DFT results

Formula	System	Functional	Remark	Result
monolayer WSSe (Se side down) on Ag(110)	-	r²SCAN+rVV10	-	unrelaxed W_sep 0.668 J m⁻²; interlayer distance 2.664 Å; work function Φ of the contact 4.158 eV; vacuum-level shift ΔE_vac upon sheet adsorption 0.470 eV
Te solute in Au	-	r2SCAN	-	SFE slope dγ_SF/dc -7.554 mJ/m² per at.%; γ_SFE (pure host metal) 32.428 mJ/m²; lattice volume expansion per solute atom 9.520 Å3
W(110) on BaO-ended BaZrO3(001) (cubic perovskite structure)	-	r²SCAN+rVV10	the interface didn't stay intact	interfacial distance 2.39 Å
YPt3 in contact with Ge(111)	-	r²SCAN with HSE06 band edges	this method failed its lab check	electron barrier height 0.68 eV; hole barrier height -0.02 eV
LaSi in contact with BeTe(001)	-	r2SCAN	-	interface energy per unit area -0.53 J m⁻²
LaAlO3(110) [Pm-3m] on a Gd3BiO3(20-1) [C2/m] substrate	-	r²SCAN+rVV10	-	work of separation 1.87 J m⁻²; shortest nearest-neighbor distance across the interface 2.17 Å; interface dipole potential step ΔV -1.59 eV
TaB2(10-12) [P6/mmm] on a BaTiO3(100) [P4mm] substrate	-	r²SCAN+rVV10	-	shortest nearest-neighbor distance across the interface 1.98 Å; interface dipole potential step ΔV -0.23 eV
YSi2(001) [I4_1/amd] on a TiAl3(001) [I4/mmm] substrate	-	r²SCAN+rVV10	-	work of separation 3.97 J m⁻²; shortest nearest-neighbor distance across the interface 2.54 Å; contact potential difference 0.22 eV
MgO(100) [Fm-3m] on top of 6H SiC(10-10)	-	r²SCAN+rVV10 with HSE06 band edges	this method missed its lab check	band offset VBM(MgO) − VBM(SiC) -1.36 eV; band offset CBM(MgO) − CBM(SiC) 2.42 eV
InAlAs2/a-Ga0.7Al0.3O0.91N0.39 interface	-	r2SCAN	a learned potential made the glass; this method failed its lab check	density ρ of the insulating film 4.354 g/cm^3; electronic contribution to the insulator's dielectric constant 3.666
NiGe(001) [Pnma] on a CoSn(10-10) [P6/mmm] substrate	-	r²SCAN+rVV10	-	work of separation 2.82 J m⁻²; shortest nearest-neighbor distance across the interface 2.18 Å; contact potential difference 0.28 eV
CaMg2Sb2(0001) [P-3m1] on a K3Bi(0001) [P6_3/mmc] substrate	-	r²SCAN+rVV10	-	work of separation 0.56 J m⁻²; shortest nearest-neighbor distance across the interface 2.83 Å; interface dipole potential step ΔV 1.16 eV
InAs/a-Al0.7P0.3O1.8 interface	-	r2SCAN	a learned potential made the glass; this method failed its lab check	density ρ of the insulating film 2.417 g/cm^3; electronic contribution to the insulator's dielectric constant 2.249
In(001)–ML ZrSe2 interface	-	r²SCAN+rVV10	-	unrelaxed W_sep 0.495 J m⁻²; interlayer distance 3.005 Å; work function Φ of the contact 4.079 eV; vacuum-level shift ΔE_vac upon sheet adsorption 1.014 eV
I4/mmm ZrAl3(101) on P63/mcm Hf5Ge3(10-11)	-	r²SCAN+rVV10	-	work of separation 3.13 J m⁻²; shortest nearest-neighbor distance across the interface 2.53 Å; contact potential difference 0.97 eV
NbO(100) [Pm-3m] on a BiS2(10-1) [C2/m] substrate	-	r²SCAN+rVV10	this method failed a lab check: work of separation	work of separation 2.55 J m⁻²
Pnma LaGaO3(001) on F-43m ZnTe(110)	-	r²SCAN+rVV10 with HSE06 band edges	-	band offset VBM(LaGaO3) − VBM(ZnTe) -3.02 eV; band offset CBM(LaGaO3) − CBM(ZnTe) 0.45 eV
Bi2Te3(0001) [R-3m] on a LaAlO3(110) [Pm-3m] substrate	-	r²SCAN+rVV10	-	work of separation 0.37 J m⁻²; shortest nearest-neighbor distance across the interface 3.21 Å; interface dipole potential step ΔV 0.00 eV
SrHf0.5Sn0.5O3/LaLuO3 heterojunction, (001) orientation, at the in-plane lattice constant of LaLuO3	-	a dielectric-dependent hybrid with spin–orbit coupling	this method failed a lab check: barrier for electrons	band offset CBM(LaLuO3) − CBM(SrHf0.5Sn0.5O3) 1.153 eV
AuIn2 in contact with 4H-SiC(000-1)	-	r²SCAN with HSE06 band edges	this method failed its lab check	electron barrier height 1.73 eV; hole barrier height 1.41 eV
Zr in place of Mo at the interface of Mo(110) on 4H-SiC(0001)	0.61×10¹⁴ per cm²	r2SCAN	the contact is strongly strained; an idealized interface; this method failed its lab check on Si and Ge	ΔE_seg (bulk Mo → interface) -1.13 eV
BeTe(110) [F-43m] on top of CuInS2(110) [I-42d]	-	r²SCAN+rVV10	this method missed its lab check	band offset CBM(BeTe) − CBM(CuInS2) 1.87 eV
Pm-3m LaZn(100) on P4/n SrBr2(001)	-	r²SCAN+rVV10	this method failed a lab check: work of separation	work of separation 0.71 J m⁻²
I41/amd ScVO4(100) on I41/amd HfSiO4(100)	-	r²SCAN+rVV10	-	work of separation 2.07 J m⁻²; shortest nearest-neighbor distance across the interface 2.10 Å; interface dipole potential step ΔV -0.17 eV
CaSi in contact with Si(100), with segregated Bi	-	r²SCAN with HSE06 band edges	this method failed its lab check	electron barrier height 0.32 eV; hole barrier height 0.80 eV
P63/mmc Ta2GaC(0001) on F-43m AlP(110)	-	r²SCAN+rVV10	-	shortest nearest-neighbor distance across the interface 2.49 Å; interface dipole potential step ΔV 0.54 eV
Hf2Si in contact with diamond(100)	-	r²SCAN with HSE06 band edges	this method failed its lab check	electron barrier height 3.82 eV; hole barrier height 1.47 eV
ZnSe/MgS0.9375Se0.0625 heterojunction, (001) orientation, at the in-plane lattice constant of ZnSe	-	HSE06 with spin–orbit coupling	-	band offset CBM(MgS0.9375Se0.0625) − CBM(ZnSe) 0.544 eV; band offset VBM(ZnSe) − VBM(MgS0.9375Se0.0625) 1.480 eV; calculated Eg(ZnSe) 2.323 eV; calculated Eg(MgS0.9375Se0.0625) 4.347 eV
In0.3125Al0.6875P/AlAs0.5625P0.4375 on GaAs(001)	-	HSE06 with spin–orbit coupling	-	band offset CBM(AlAs0.5625P0.4375) − CBM(In0.3125Al0.6875P) -0.071 eV; band offset VBM(In0.3125Al0.6875P) − VBM(AlAs0.5625P0.4375) -0.102 eV; calculated Eg(In0.3125Al0.6875P) 2.087 eV; calculated Eg(AlAs0.5625P0.4375) 1.914 eV
Yb in contact with CdS(10-10)	-	r²SCAN with HSE06 band edges	this method failed a lab check: a barrier's change between two contacts on one III–V crystal; this method failed a lab check: a barrier's change between two nitrides or other such compounds on Si or Ge	electron barrier height -0.24 eV; hole barrier height 2.41 eV
P in place of Si at the interface of NiSi2(111) on Si(111), type B	1.95×10¹⁴ per cm²	r2SCAN	a lone dopant may differ; an idealized interface; this method failed its lab check	ΔE_seg (bulk Si → interface) -0.50 eV; E(solute at interface) − E(solute in bulk NiSi2) -0.85 eV; solute partitioning energy from silicon into NiSi2 0.36 eV; change in n-type Schottky barrier height (doped − undoped) -0.58 eV
Na2Se(111) [Fm-3m] on an Ag3PSe4(010) [Pmn2_1] substrate	-	r²SCAN+rVV10	-	work of separation 0.41 J m⁻²; shortest nearest-neighbor distance across the interface 2.54 Å; interface dipole potential step ΔV -1.73 eV